First-principles data

Task: estimate the HSE06 result for interstitial F next to interstitial H in α-quartz SiO2 [P3221] (in its lowest form at each charge) (remark: the supercell may bias an open shell's anisotropy; a charge isn't stable at this strain; not checked against measurements).
Answer: formation energy change ΔE_form at the VBM for defect charge +1 and a +1.5% hydrostatic change in cell volume -22 meV, formation enthalpy change of the defect in charge state +1 with +2% equibiaxial strain in the (001) plane, Fermi energy at the valence-band edge 40 meV and strain-induced shift in formation energy for the lowest-energy defect orientation, uniaxial stress along [100], +1% strain, q = +1, E_F = E_VBM -10 meV

Q: What does harmonic transition-state theory on RPBE//rev-vdW-DF2 give for the reaction Mo(CH3NCH2)(N(CH3)2)* → Mo(N(CH3)2)* + CH3NCH2* on Mo(111)?
A: The log10 of the rate constant of the forward reaction in s⁻¹ at 200 °C is 8.2, the log10 of the rate constant of the forward reaction in s⁻¹ at 300 °C is 9.1, the log10 of the rate constant of the forward reaction in s⁻¹ at 400 °C is 9.8 and the log10 of the reverse rate constant in s⁻¹ at 300 °C, per site at unit coverages is 8.5.

Q: What does r²SCAN give for Si on Hf's site next to Ti on Hf's site in monoclinic HfO2 [P21/c] (charge 0, C1 symmetry)?
A: The mean Si–O distance (defect Si to 3 O neighbours) is 1.664 Å and the net spin magnetic moment is 0 μB.

Task: estimate the r²SCAN result for an O atom (neighbours Ga at 1.97 Å (which has 4 O), Zn at 2.03 Å (5 O), In at 2.09 Å (5 O), In at 2.33 Å (4 O); 2.39 Å from the defect) at an O vacancy (charge 0; the missing O was bonded to 1 In, 2 Ga and 1 Zn; nearest metals In at 1.6 Å, Zn at 2.0 Å, Ga at 2.3 Å, Ga at 2.5 Å and Ga at 2.8 Å) in amorphous InGaZnO4 (remark: such values missed their lab check; a learned potential made the glass; the sign means little, as η is near 1).
Answer: NQCC C_Q for ¹⁷O -1.78 MHz and η_Q 0.88

Task: estimate the transition-state theory on r2SCAN+rVV10 result for the reaction HfCp(NMe2)3 → Hf(C5H5)(NMe2)2* + NMe2* (HfCp(NMe2)3 = (cyclopentadienyl)tris(dimethylamido)hafnium) at a full inhibitor layer of thiophene (bound by thiophene → C4H4S*; 2.7 per nm²) on bare W(110) (1.48 nm² cell, gas at 10 Pa) (remark: not checked against measurements; other bonds change too; the product can fall back, so it assumes a further step that takes 1 s; with estimated vibrations).
Answer: log10(r_net / s⁻¹) per site at 150 °C, competing reactions neglected -8.5, log10(r_net / s⁻¹) per site at 250 °C, competing reactions neglected -10.0 and log10(r_net / s⁻¹) per site at 350 °C, competing reactions neglected -11.6

Q: What does rev-vdW-DF2//r2SCAN+rVV10 give for the reaction Hf(NEtMe)4 → Hf(NEtMe)3* + NEtMe* (Hf(NEtMe)4 = tetrakis(ethylmethylamido)hafnium) at a full inhibitor layer of bis(dimethylamino)dimethylsilane (bound by SiMe2(NMe2)2 → SiC6H17N2* + ½ H2; 1.9 per nm²), less one molecule per cell, on clean Ru(0001) surface (simulation cell cross-section 1.57 nm²) (remark: not checked against measurements; an unconfirmed saddle)?
A: The saddle-point energy relative to the isolated reactants is 0.34 eV, the activation barrier relative to the adsorbed state is 1.51 eV and the change in transition-state energy due to the inhibitor (inhibited − uninhibited, most favorable site on each) is 2.65 eV.

Task: estimate the rev-vdW-DF2 result for C2H4 on Al-terminated RuAl(100).
Answer: shortest C-Al distance (adsorbate C, surface Al) 2.03 Å, max. C-H bond length (adsorbate) 1.11 Å and carbon–carbon bond length in the adsorbate 1.56 Å

Task: estimate the RPBE result for rhombohedral alumina [R-3c] (corundum-type, uniaxial strain ⊥ (10-10), laterally clamped).
Answer: true tensile stress at 15% strain 28.4 GPa

Task: estimate the r²SCAN result for (O2)_i in amorphous In–Ga–Zn–O (In:Ga:Zn = 2:1:1) (charge -1, as a superoxide ion, with O bonded to Zn at 2.07 Å, and O bonded to Zn at 2.12 Å, Zn at 2.35 Å) (remark: a learned potential made the glass; in a larger cell the conduction band may take its electrons).
Answer: internuclear separation of the bonded O–O pair 1.325 Å, highest harmonic wavenumber of the defect with the host atoms frozen 1186 1/cm and Bader charge averaged over those O atoms -0.39 e

Q: What does r2SCAN+rVV10 on rev-vdW-DF2 geometries give for an ordered monolayer of the alkyne C6H10 (Si-H* + R-C≡CH → Si-CH=CHR*, R = butyl) on Si(100)-(2×1), with one H on each dimer atom (3.38 molecules per nm², 2 per cell) (remark: not checked against measurements)?
A: The reaction energy per molecule relative to the uncoated surface and gas-phase molecules (negative = favorable) is -2.39 eV.

Q: What does r²SCAN give for a defect pair of a phosphorus substitutional on silicon and a carbon interstitial in 4H-silicon carbide (4H polytype, charge +1, Cs symmetry, local vibrational mode: the 3rd highest of 4, an asymmetric Si-C-Si stretch) (remark: the ground state's spin is unsure; may lie within the host's longitudinal optical band)?
A: The kinetic energy distribution (KED) fraction for the C atom in the defect is 0.75, the fraction of the mode's kinetic energy on a Si atom 1.79 Å from the defect's C atom (larger fraction of 2 such atoms) is 0.10, the lower of the kinetic energy distribution (KED) fractions for the 2 silicon atoms 1.79 Å from the defect's carbon is 0.09 and the polar angle θ of the displacement relative to c (defect C) is 90 degrees.